Computed values

With HSE06@PBE, we obtain for the (010) GeN2OSi surface (Cc, #9) (5.6 Å thick) an electron affinity χ of 3.80 eV.

With DFT (PBE), we obtain for Cd3S8Zn5 (Pm, #6) (remark: doubtful: it includes the strain energy of another functional's geometry) an enthalpy of formation of -0.71 eV per atom.

Calculations on a vanadium dopant on a chromium site in CrNaSe2 (R-3m, #166) (site fraction 1/7) with DFT (PBE) yield an a-axis lattice constant of 3.778 Å, a c-axis lattice parameter of 20.52 Å, a ⟨dNN⟩ (dopant site, 6-fold coordination) of 2.594 Å and a relative change in mean atomic volume of 0.183 %.

Calculations on the (11-20) H-phase AlNTi2 surface (4.5 Å thick) with DFT (PBE) yield a calculated band gap of 0.00 eV. When bulk AlNTi2 (MAX phase, P63/mmc) is measured, the band gap is 0 eV (a metal, no gap).

Calculations on neutral antisite bromine on the chlorine sublattice in a sheet of BrClN2Ti2 (pure-element reservoirs, 24-atom supercell) with DFT (PBEsol) (remark: doubtful: it includes the strain energy of another functional's geometry) yield a formation energy of 0.31 eV.

With MACE-MPA-0 (machine-learned potential), we obtain for a neutral zinc vacancy defect (5-fold site) in ThZn4 (I4/mmm, #139) (in-plane strain: -1.5% biaxial, plane: (001), cell size: 25 atoms, μ_Th at the Th-rich limit) a formation energy of 0.78 eV.

With DFT (PBE), we obtain for the (001) FeB-type titanium monosilicide surface (5.0 Å thick) a workfunction of 4.08 eV.

Calculations on Tl substituting for In in InAl3C3 (P-6m2) (1 in 4) with DFT-LDA yield an a-axis lattice constant of 3.376 Å, a c-axis lattice parameter of 9.387 Å, a ⟨dNN⟩ (dopant site, 2-fold coordination) of 2.106 Å and a relative change in mean atomic volume of 0.297 %.

With PBEsol+D3(BJ), we obtain for a neutral Cd vacancy (next to 4 Se) in BeCd3S2Se2 (P3m1) (32-atom cell) (remark: doubtful: the moment doesn't fit the electron count, so bands are partly filled on this k-mesh) a total spin magnetic moment of the cell of 1.143 μB and a maximum site-projected spin moment of 0.224 μB.

With DFT (PBE), we obtain for the (11-20) hexagonal close-packed titanium surface (10.3 Å thick) (remark: doubtful) a density of electronic states g(E) within roughly 0.2 eV on either side of the Fermi level of 1.169 states/eV per atom.

With HSE06@PBE, we obtain for Ga4InP5 (Imm2, #44) a calculated largest eigenvalue gap in the neighborhood of the Fermi level of 2.016 eV and a calculated energy gap between occupied and unoccupied states of 2.016 eV.

With DFT (PBE), we obtain for CdMg2O4Zn (P3m1, #156) (remark: doubtful) an average electronic part of the relative permittivity of 4.232 and an orientationally averaged refractive index in the long-wavelength limit of 2.057.

With DFT (PBEsol), we obtain for the (10-10) Ga5InN6 surface (P31m, #157) (14.6 Å thick) a γ_surf of 1.77 J/m^2.

With r2SCAN meta-GGA, we obtain for hexagonal barium chloride an enthalpy of formation of -2.95 eV per atom. Experimentally, BaCl2 (Pnma) has a formation enthalpy of -860.1 kJ/mol (298.15 K).

Calculations on a neutral iron interstitial in iron(II) iodide (FeI2) (P-3m1, #164) (24 atoms/cell) with r²SCAN+rVV10 yield a maximum site-projected spin moment of 3.481 μB.

Calculations on the (10-10) AgGeTi surface (P-62m, #189) (17.5 Å thick) with PET-OMat-S (machine-learned potential) yield a γ_surf of 1.25 J/m^2.

Calculations on NaCl-type cadmium sulfide with DFT (PBE) yield a longitudinal sound speed in the polycrystalline material of 4.494 km/s, a vt (polycrystal) of 2.408 km/s and a Debye temperature derived from elastic moduli of 291.1 K. Experiment gives CdS (P63mc) a longitudinal speed of sound of 4.5 km/s (300 K), a transverse speed of sound of 1.76 km/s and a Debye temperature of 210 K (300 K).

With DFT-LDA, we obtain for a two-dimensional crystal of BrIIn2 (Amm2, #38) (number of layers: 3) a direction-averaged hole mass mh (harmonic mean) of 0.161 mₑ.

With DFT (PBEsol), we obtain for the (110) surface of rock-salt TiN (Fm-3m) (8.9 Å film) a workfunction of 3.12 eV. Experimentally, TiN (Fm-3m) has a work function of 4.5 eV (approximate value).

Calculations on a (11-20)-oriented surface of thallium arsenic selenide (Tl3AsSe3) (R3m, #160) (4.9 Å thick) with MACE-MPA-0 (machine-learned potential) yield a γ_surf of 0.14 J/m^2.

Calculations on GeNiPtSi (P2_1, #4) with DFT (PBE) yield a density of electronic states g(E) within roughly 0.2 eV on either side of the Fermi level of 0.411 states/eV per atom.

Calculations on a neutral niobium vacancy defect in B4NbTi (P-3m1, #164) (54 atoms/cell) with DFT (PBEsol) yield a density of electronic states g(E) within roughly 0.4 eV on either side of the Fermi level of 0.198 states/eV per atom.

With r2SCAN meta-GGA, we obtain for CGeMn2Y (Cmcm, #63) a magnetization M of 0.71 μ_B/atom.

With DFT (PBE), we obtain for the (010) surface of Nb2WMo (Cmm2) (6.9 Å film) a density of electronic states g(E) within roughly 0.2 eV on either side of the Fermi level of 1.109 states/eV per atom.

With HSE06@PBE, we obtain for the (100) surface of YTaO4 (I-4m2) (4.0 Å film) an ionization potential of 8.23 eV.

With PBEsol+D3, we obtain for SnCN2H5I3 (Amm2) an enthalpy of formation of -0.66 eV per atom.

Calculations on the (10-10) N3NbZr2 surface (P-3m1, #164) (8.3 Å thick) with PET-OMat-S (machine-learned potential) yield a γ_surf of 2.20 J/m^2.

With MACE-MPA-0+D3(BJ) (machine-learned potential), we obtain for a neutral Ga vacancy (next to 1 Ga and 3 Se) in InGa3Se3S (P3m1) (32-atom cell, from the pure elements) a formation energy of 2.46 eV.

With revPBE+D3(BJ), we obtain for the (010) beta-AsLiSe2 surface (10.8 Å thick) an electron affinity χ of 4.23 eV.

With HSE06@PBE, we obtain for a two-dimensional crystal of 3R-molybdenum diselenide (R3m, #160) (1L nanosheet) an ionization potential of 5.44 eV.

With rev-vdW-DF2, we obtain for the (010) Ge3SSeTe surface (Cm, #8) (4.0 Å thick) an electron affinity χ of 4.28 eV.

With DFT (PBE), we obtain for a tin dopant on a titanium site in a sheet of Br3Cl3Ti2 (site fraction 1/8) (remark: doubtful) a workfunction of 5.26 eV.